Simulation summary

BaPd3Ga2 [P6/mmm], Al substituting for Ga, 1 in 12 | PET-OMAD-S (machine-learned potential) | substitution energy -0.10 eV
tetragonal Pt9Sn2Sb [P4/mmm], Al dopant on a Pt site (Al_Pt) (site 2 of 4), 1-in-18 replacement | DFT-r2SCAN | substitution energy -0.82 eV